Co2PtNi3 (P3m1) by MACE-MPA-0 (machine-learned potential) (remark: without LO-TO splitting) => top zone-centre optical mode 257 cm-1
orthorhombic chlorogermane (Cmc21, #36), biaxial ε_∥ = +1%, (001) plane by DFT-LDA (remark: doubtful) => orientationally averaged effective hole mass (harmonic average) 1.546 m_0
orthorhombic Cd6SSe2Te3 (Pmm2, #25) by r²SCANh => calculated minimum direct band gap 1.497 eV
Ti5In4Ga (P4/mmm) by r2SCAN meta-GGA => electronic density of states near the Fermi level (within about 0.2 eV) 0.721 states/eV per atom
rhombohedral Ge3Si4C3 (R3m, #160) by TASK => electronic density of states near the Fermi level (within about 0.2 eV) 0.170 states/eV per atom
tetragonal Zn8Ta (I4/mmm, #139) by r2SCAN meta-GGA => electronic density of states near the Fermi level (within about 0.2 eV) 0.257 states/eV per atom
rhombohedral Cr2Ti2HfN5 (R3m, #160), +2.4% biaxial strain parallel to (0001), zero out-of-plane strain by HSE06 hybrid DFT => magnetic moment per atom 0.55 μ_B/atom
tetragonal AuPdSb4 (P4/mmm, #123) by PET-OMat-S (machine-learned potential) (remark: without LO-TO splitting) => top zone-centre optical mode 136 cm-1
tetragonal Zn5STe4 (I-4, #82) by optPBE-vdW => orientationally averaged effective hole mass (harmonic average) 0.208 m_0, median photon energy of the optical transitions 4.254 eV
tetragonal Mo3Co5 (P4/mmm, #123) by r²SCAN+SOC (remark: not the ground state) => largest local magnetic moment (spin contribution) 1.657 μB, magnitude of the largest atomic orbital magnetic moment 0.072 μB
L10 CuAu (P4/mmm, #123) by rev-vdW-DF2 => electronic density of states near the Fermi level (within about 0.2 eV) 0.303 states/eV per atom, mean Fermi speed 11.18 10⁵ m/s
orthorhombic Pt5IrMo2 (Amm2, #38), +2% biaxial strain parallel to (001), zero out-of-plane strain by DFT-LDA => calculated band gap 0.00 eV
orthorhombic CuAu3La4 (Pmm2, #25), keeping the La4Ir3Cu lattice by DFT (PBEsol) => calculated band gap 0.00 eV
rhombohedral InScSe2 (R-3m, #166), keeping the DyInSe2 lattice by DFT (PBEsol) => K_0 32 GPa
tetragonal Cu2NbTi3 (P4/mmm, #123) by WC => V/N 14.9 Å3/atom
Cr3PtAu4 (P2/m), +2.4% uniaxial strain along [100], other dimensions held by DFT (PBEsol) => electronic density of states near the Fermi level (within about 0.4 eV) 0.681 states/eV per atom, largest local magnetic moment (spin contribution) 3.421 μB, total energy per atom referenced to zero strain 7.144 meV/atom, uniaxial normal stress (compression negative) 5.891 GPa
tetragonal Os2YGeP (I4mm, #107) by HISS => calculated band gap 0.00 eV
Sr2Au2Bi (P4/mbm) by mBEEF => electronic density of states near the Fermi level (within about 0.2 eV) 0.479 states/eV per atom
tetragonal Bi4Sr4K2RbCs (I4mm, #107), biaxial ε_∥ = -0.8%, (001) plane by PET-OMAD-S+D3(BJ) (machine-learned potential) => total energy per atom referenced to zero strain 0.495 meV/atom, mean in-plane normal stress in the tension-positive convention -0.226 GPa
trigonal Re7Ta2 (P-3m1, #164) by r2SCAN meta-GGA => V/N 15.4 Å3/atom
triclinic C18H15IF3NO (P1, #1) by SevenNet-l3i5+D3(BJ) (machine-learned potential) => modulus of rigidity (Hill average) 4.33 GPa, isotropic Young's modulus in the Voigt–Reuss–Hill (VRH) scheme 11.52 GPa, polycrystalline Poisson's ratio ν (Hill average) 0.331
beta-lithium nitride (P63/mmc, #194), [11-20], [1-100] shear strain component = +3% by HSE06 hybrid DFT => electron effective mass 0.35 m_0
rhombohedral Pb4GeS2Se3 (R-3m, #166) by HSE06 hybrid DFT => calculated minimum direct band gap 0.682 eV, modulus of rigidity (Hill average) 33.68 GPa, isotropic Young's modulus in the Voigt–Reuss–Hill (VRH) scheme 84.02 GPa, elastic stiffness constant C11 96.70 GPa, elastic stiffness constant C12 27.13 GPa, elastic stiffness constant C13 41.08 GPa
orthorhombic CoTaSi (Pnma, #62) by DFT (PBEsol) => electronic density of states near the Fermi level (within about 0.4 eV) 0.463 states/eV per atom
Sn3O4 (P21/c) by r2SCAN meta-GGA (remark: doubtful: it includes the strain energy of another functional's geometry) => heat of formation -1.59 eV atom⁻¹
rhombohedral FeRbF6 (R-3m, #166), two-up, one-down spin sequence by r²SCANh => magnetic moment per atom 0.12 μ_B/atom
rhombohedral Ga4Zn5Au (R-3m, #166) by r2SCAN meta-GGA => crystallographic density D_x 8.280 g/cm^3, mean nearest-neighbor separation 2.680 Å, a 3.019 Å, length of lattice vector c 61.17 Å, ⟨d⟩ from the Au site to its 12 NNs 2.856 Å
Mn3In2Si (Cmmm) by DFT (PBEsol) => heat of formation 0.10 eV atom⁻¹
rhombohedral InScSe3 (R3m, #160) by PET-OMAD-S+D3(BJ) (machine-learned potential) => heat of formation -1.05 eV atom⁻¹
tetragonal SnZnMn6N2 (P4/mmm, #123), [100] axis strained by +3%, remaining dimensions unchanged by r2SCAN meta-GGA => electronic density of states near the Fermi level (within about 0.2 eV) 0.534 states/eV per atom, spin polarization near E_F -45.88 %, largest local magnetic moment (spin contribution) 3.612 μB, total energy per atom referenced to zero strain 6.859 meV/atom, uniaxial normal stress (compression negative) 5.418 GPa
monoclinic Sc4As2Se3 (C2/m, #12) by HSE06 hybrid DFT => a 12.83 Å, length of lattice vector b 3.894 Å, length of lattice vector c 9.682 Å, crystallographic density D_x 4.511 g/cm^3, mean nearest-neighbor separation 2.629 Å, conventional unit-cell parameter β 120.5 deg
monoclinic HfCrNaTe4 (Cm, #8), collinear AFM, moments changing sign from one (010) plane to the next by DFT (PBEsol) => magnetic moment per atom 0.00 μ_B/atom